Calculated properties

ZrPt2Se2S4, sheet | DFT (LDA) (remark: doubtful: it includes the strain energy of another functional's geometry) | enthalpy of mixing from the two-dimensional end members Zr3Se2S4 and Pt3Se2S4 of the same structure type: 52.00 meV atom⁻¹